MoWS2Te2, sheet by LDA (remark: doubtful) → electron affinity 4.94 eV